Simulation summary

GdIn4 (P21/m)
functional: r2SCAN meta-GGA
remark: doubtful: it includes the strain energy of another functional's geometry
E_form: -0.36 eV atom⁻¹

Hf2Ag5 (I4/mmm)
functional: DFT-LDA
E_form: -0.05 eV atom⁻¹

RbAuS2 (Cmcm)
functional: HSE06 hybrid DFT
E_form: -0.61 eV atom⁻¹

Cd4Mg2SeTe5 (Cm)
functional: N12
remark: doubtful: it includes the strain energy of another functional's geometry
E_form: -0.50 eV atom⁻¹